DFT results

When e + RuO(OH) → O + Ru(OH)+ + 2e (dissociative ionization, gas phase) is calculated with ωB97M-V//ωB97X-D3(BJ) (remark: not checked against measurements; unsure, as CCSD(T) disagrees; a ground state's spin is unsure), the thermochemical threshold at 0 K is 12.76 eV.
When the gas-phase dissociative electron attachment e⁻ + Me2O → OCH3 + CH3⁻ (parent molecule: dimethyl ether) is calculated with ωB97M-V//ωB97X-D3(BJ) (remark: not checked against measurements), the thermochemical threshold at 0 K is 3.43 eV.
We ran B2GP-PLYP-D3(BJ)//ωB97X-D3(BJ) on the CH$_2$F⁺ + CHF$_2$ + 2e⁻ fragmentation channel of gas-phase CH$_2$FCHF$_2$ under electron impact (parent molecule: 1,1,2-trifluoroethane) (remark: this method's mean absolute error is over its lab check's limit) and found that its thermochemical threshold at 0 K is 12.90 eV.
We ran r²SCAN-D4//ωB97X-D3(BJ) on dissociative ionization of gaseous SnCl(OH)$_3$ to SnCl(OH)$_2$⁺ + OH + 2e⁻ by electron impact (remark: not checked against measurements) and found that its thermochemical threshold at 0 K is 11.89 eV.
When the gas-phase dissociative ionization e⁻ + SeH(vinyl) → Se(vinyl) + H⁺ + 2 e⁻ is calculated with CCSD(T)//ωB97X-D3(BJ) (remark: not checked against measurements), the thermochemical threshold at 0 K is 16.71 eV.
We ran CCSD(T)//ωB97X-D3(BJ) on gas-phase negative ion formation via e⁻ + HNSi → NH⁻ + Si (parent molecule: iminosilylene) (remark: not checked against measurements) and found that its thermochemical threshold at 0 K is 6.18 eV.
We ran B2GP-PLYP-D3(BJ)//ωB97X-D3(BJ) on the gas-phase dissociative ionization e⁻ + MoCl3(NEtMe) → MoCl2(NEtMe)⁺ (rearranged) + Cl + 2 e⁻ (remark: not checked against measurements; spin-contaminated) and found that its thermochemical threshold at 0 K is 11.11 eV.
We ran CCSD(T)//ωB97X-D3(BJ) on the reaction RuCl2(NH2)(g) + e⁻ → RuCl2⁺(g) + NH2(g) + 2e⁻ (remark: not checked against measurements) and found that its thermochemical threshold at 0 K is 11.98 eV.
When the gas-phase dissociative ionization e⁻ + As(O)H2 → As(O)H⁺ (rearranged) + H + 2 e⁻ is calculated with CCSD(T)//ωB97X-D3(BJ) (remark: not checked against measurements), the thermochemical threshold at 0 K is 9.81 eV.
We ran PBE0-D3(BJ)//ωB97X-D3(BJ) on the gas-phase dissociative ionization e⁻ + GaMe2(StBu) → GaMe(StBu) + CH3⁺ + 2 e⁻ (remark: not checked against measurements) and found that its thermochemical threshold at 0 K is 13.02 eV.
When the gas-phase dissociative ionization e⁻ + SeH(SiH3) → SeH⁺ + SiH3 + 2 e⁻ is calculated with r²SCAN-D4//ωB97X-D3(BJ) (remark: not checked against measurements), the thermochemical threshold at 0 K is 12.93 eV.
When the PH$_3$⁺ + Ni(CO)$_2$ + 2e⁻ fragmentation channel of gas-phase Ni(CO)$_2$(PH$_3$) under electron impact is calculated with r²SCAN-D4//ωB97X-D3(BJ) (remark: not checked against measurements), the thermochemical threshold at 0 K is 11.00 eV.